Crystal  System  Theory  Remark  Result
freestanding (001)-oriented ZrO$_2$ thin film 12 cation layers thick, cut from the ferroelectric orthorhombic Pca2_1 phase  c as the polar axis, uptake of 2 H$_2$O per surface plus transfer of 1 H⁺ from the positive to the negative surface, cell area 27 Å²  r2SCAN+rVV10  not checked against measurements  mean cation Bader charge in cation layer 1 (counted from the polarization's positive face) 2.69 e; mean cation Bader charge in cation layer 2 (counted from the polarization's positive face) 2.68 e; mean cation Bader charge in cation layer 3 (counted from the polarization's positive face) 2.68 e; mean cation Bader charge in cation layer 4 (counted from the polarization's positive face) 2.68 e; mean cation Bader charge in cation layer 5 (counted from the polarization's positive face) 2.68 e; mean cation Bader charge in cation layer 6 (counted from the polarization's positive face) 2.68 e
a free-standing (110) film of 8 cation layers cut from polar orthorhombic (Pca21) HfO2  polar axis c, with 3 × (O replaced by NH) on each face per 36 Å² cell  r2SCAN+rVV10  not checked against measurements  mean cation Bader charge in cation layer 1 (counted from the surface, mean of both faces) 2.50 e; mean cation Bader charge in cation layer 2 (counted from the surface, mean of both faces) 2.59 e; mean cation Bader charge in cation layer 3 (counted from the surface, mean of both faces) 2.65 e; mean cation Bader charge in cation layer 4 (counted from the surface, mean of both faces) 2.66 e
unsupported (10-10) nanosheet of 6 cation layers taken from the wurtzite polymorph of GaN (P6_3mc)  in-plane lattice constants optimized, areas taken before relaxation, unpassivated  r2SCAN+rVV10  not checked against measurements  mean cation Bader charge in cation layer 1 (counted from the surface, mean of both faces) 1.57 e; mean cation Bader charge in cation layer 2 (counted from the surface, mean of both faces) 1.61 e; mean cation Bader charge in cation layer 3 (counted from the surface, mean of both faces) 1.62 e
m-Hf$_{0.5}$Zr$_{0.5}$O$_2$ (111) slab in vacuum (P21/c, 5 cation layers)  alternating planes of hafnium and zirconium, uptake of 3 NH$_3$ per 49 Å² cell on each face  r2SCAN+rVV10  not checked against measurements; sensitive to the arrangement of H  mean cation Bader charge in cation layer 1 (counted from the face with the higher vacuum level) 2.64 e; mean cation Bader charge in cation layer 2 (counted from the face with the higher vacuum level) 2.66 e; mean cation Bader charge in cation layer 3 (counted from the face with the higher vacuum level) 2.66 e; mean cation Bader charge in cation layer 4 (counted from the face with the higher vacuum level) 2.66 e; mean cation Bader charge in cation layer 5 (counted from the face with the higher vacuum level) 2.63 e
freestanding corundum-type Al$_2$O$_3$ (α phase, R-3c) nanosheet with (11-20) faces and a thickness of 6 cation layers  2 adsorbed HCl per face per 36 Å² surface unit cell, indices based on a 4.8 × 4.8 × 13.0 Å unit cell  r2SCAN+rVV10  not checked against measurements  mean cation Bader charge in cation layer 1 (counted from the surface, mean of both faces) 2.51 e; mean cation Bader charge in cation layer 2 (counted from the surface, mean of both faces) 2.52 e; mean cation Bader charge in cation layer 3 (counted from the surface, mean of both faces) 2.52 e
unsupported (10-10) nanosheet of 5 cation layers taken from the wurtzite polymorph of AlN (P6_3mc)  pristine surface  r2SCAN+rVV10  not checked against measurements  mean cation Bader charge in cation layer 1 (counted from the surface, mean of both faces) 2.39 e; mean cation Bader charge in cation layer 2 (counted from the surface, mean of both faces) 2.42 e; mean cation Bader charge in cation layer 3 (counted from the surface, mean of both faces) 2.42 e
a free-standing (110) film of 5 cation layers cut from cubic (fluorite, Fm-3m) CeO2  bare  r2SCAN+rVV10  not checked against measurements  mean cation Bader charge in cation layer 1 (counted from the surface, mean of both faces) 2.31 e; mean cation Bader charge in cation layer 2 (counted from the surface, mean of both faces) 2.38 e; mean cation Bader charge in cation layer 3 (counted from the surface, mean of both faces) 2.38 e
freestanding (110)-oriented film of rocksalt MgO (Fm-3m, 12 cation layers thick)  pristine surface  r2SCAN+rVV10  not checked against measurements  mean cation Bader charge in cation layer 1 (counted from the surface, mean of both faces) 1.65 e; mean cation Bader charge in cation layer 2 (counted from the surface, mean of both faces) 1.66 e; mean cation Bader charge in cation layer 3 (counted from the surface, mean of both faces) 1.67 e; mean cation Bader charge in cation layer 4 (counted from the surface, mean of both faces) 1.67 e; mean cation Bader charge in cation layer 5 (counted from the surface, mean of both faces) 1.67 e; mean cation Bader charge in cation layer 6 (counted from the surface, mean of both faces) 1.67 e